(010) Ga7Pd4Y3 surface in No. 12; r2SCAN+rVV10; surface energy: 1.50 J/m²
(111) Cd2SiO4 surface in No. 70; r2SCAN+rVV10; semilocal electron affinity: 3.44 eV; semilocal ionisation energy: 5.61 eV
HfGd2O5 in No. 63; DFT-HSE06; net moment: 0.00 μB per atom
Nb3Te4 in P63/m; DFT-r2SCAN; energy of formation: -0.56 eV per atom